Computed values

compound; space group; case; functional; remark; surface energy σ [J/m^2]
Cd4SiAs4 (103); No. 141; -; r2SCAN+rVV10; -; 0.55
titanium vanadium carbide (TiVC2); No. 194; (10-12) surface plane; DFT-r2SCAN; -; 2.30
Ti-Ta-Re compound TiTaRe2; No. 166; (02-21) surface plane; DFT-r2SCAN; -; 3.52
iridium boride (IrB); No. 187; (21-31) surface plane; DFT-r2SCAN; -; 2.06
bismuth indium oxide (BiInO3); No. 62; (201) surface plane; DFT-r2SCAN; may be polar; 0.91
ScSbO4 (010); No. 65; -; DFT-r2SCAN; -; 0.78
Y2Re3Ru; P63/mmc; (10-11) surface; DFT-r2SCAN; -; 2.33
K5MnZrNbO5F6 (111); No. 113; -; r2SCAN+U+rVV10; -; 0.83
lithium iridium silicide (Li2IrSi3); No. 194; (11-20) surface plane; DFT-r2SCAN; -; 1.15
Al3SiP2ON7 (010); No. 6; -; DFT-r2SCAN; -; 2.43
tin sulfide (Sn4S5); No. 87; (130) surface plane; r2SCAN+rVV10; -; 0.33
InGeF6; R-3; (2-1-16) surface; r2SCAN+rVV10; perhaps lowered by a distortion; 0.08
calcium gallium nitride (CaGa2N2); No. 187; (10-10) surface plane; DFT-r2SCAN; may be polar; 1.45
niobium vanadium silicide (NbV2Si); No. 131; (211) surface plane; DFT-r2SCAN; -; 2.29
cesium aluminum oxide (Cs8AlO4); No. 72; (112) surface plane; DFT-r2SCAN; perhaps lowered by a distortion; 0.08
Li2SrCaCu2Si2S8 (1-10); No. 1; -; DFT-r2SCAN; -; 0.42